Simulation summary

When LiSbS2 in C2/c is calculated with r2SCAN+rVV10, the average volume per atom is 21 Å³ per atom.
We ran r2SCAN on BaSb2Se2S2 in P-1 and found that its average volume per atom is 32 Å³ per atom.
When BaHg7Te in I4/mmm (treated as non-magnetic) is calculated with r2SCAN+rVV10, the average volume per atom is 30 Å³ per atom.
We ran PBEsol on MgCdAs in F-43m and found that its average volume per atom is 23 Å³ per atom.
We ran PBEsol on CsLaZr2O6 in Pmc21 and found that its average volume per atom is 14 Å³ per atom.
We ran r2SCAN+rVV10 on KNaTl2Cl6 in R3 and found that its average volume per atom is 28 Å³ per atom.
We ran r2SCAN+rVV10 on Li4OsH6 in R-3c and found that its average volume per atom is 9 Å³ per atom.
When TiNbRhH2 in P4/nmm is calculated with r2SCAN, the average volume per atom is 11 Å³ per atom.
We ran r2SCAN+rVV10 on Rb2ZnTe2 in Pmmn and found that its average volume per atom is 39 Å³ per atom.
When YPt in Cmcm is calculated with r2SCAN, the average volume per atom is 22 Å³ per atom.
When PdCdSb in F-43m is calculated with r2SCAN, the average volume per atom is 22 Å³ per atom.
We ran r2SCAN on Ba3ReN4F in I4/mcm and found that its average volume per atom is 18 Å³ per atom.